Computed values

- amorphous InGaZnO₄, O atom (bonded to 1 Ga and 3 Zn; 1.97 Å from the defect) at interstitial H (charge +1; as a hydroxyl; nearest metals Zn at 2.3 Å, In at 2.5 Å, In at 2.6 Å, Ga at 2.8 Å and Zn at 3.0 Å): LAK on r2SCAN geometries (remark: such values missed their lab check; a learned potential made the glass; the sign means little, as η is near 1) ¹⁷O quadrupolar coupling constant C_Q -3.46 MHz